First-principles data

Hf₆SiGe₅ (C2, #5) | SevenNet-l3i5 (machine-learned potential) | lowest optical phonon at the zone centre (negative if imaginary): 52.45 cm⁻¹
C4N5S3 (P-1), at 4.5 GPa | HSE12s | calculated band gap: 0.0 eV
C₈H₂₆Al₂N₄ (P-1, #2), at 4.5 GPa | DSH | calculated band gap: 6.9 eV
LuAgP₂ (P4/nmm, #129) | HISS | density of states within about 0.2 eV of the Fermi level: 0.138 states/eV per atom
ScAl₆BP₈ (P3m1, #156) | SevenNet-l3i5 (machine-learned potential) | energy of formation: -0.5 eV per atom
ordered Sc₃Te₀.₅Se₀.₅ (Amm2, #38), +3% biaxial strain in the (001) plane, other dimensions held | DFT-HSE06 | energy relative to the unstrained cell: 21.33 meV/atom | mean in-plane stress, positive in tension: 4.628 GPa
W₂C (Pnma, #62) | DFT-PBEsol | volume: 12 Å³ per atom
CoPt4Ni2Cu (P4mm) | optPBE-vdW | energy of formation: -0.1 eV per atom
Nb7Sn (I4/mmm), +1.2% biaxial strain in the (110) plane | DFT (LDA) | density of states within about 0.2 eV of the Fermi level: 1.227 states/eV per atom
HfZr3Ni2Ge2Si2 (Cm), -4.5% biaxial strain in the (010) plane | BEEF-vdW (remark: doubtful: the average over energy may be far from the value at the Fermi level itself, and can even change the other way) | density of states within about 0.2 eV of the Fermi level: 0.465 states/eV per atom
InAl₃SbAs₃ (P3m1, #156) | WC | mean electron mass: 0.07 electron masses
Ti₈AgAuAl₆ (I4/mmm, #139) | DFT-r2SCAN | volume: 16 Å³ per atom
PdIn₅ (P4/mmm, #123), -0.75% uniaxial strain along [110] | r²SCAN+rVV10 | volume: 25 Å³ per atom
NbRe2Se2Te4 (P3m1) | rVV10 | density of states within about 0.2 eV of the Fermi level: 0.835 states/eV per atom | spin polarisation near the Fermi level: 22.88 % | largest spin moment on one atom: 0.579 μB
Zr3Ga3Al2 (Pmmm) | DFT-HSE06 (remark: without LO-TO splitting) | top optical phonon: 313 cm⁻¹
YGeNO₂ (I2₁2₁2₁, #24) | DFT-PBEsol | mean electron mass: 0.39 electron masses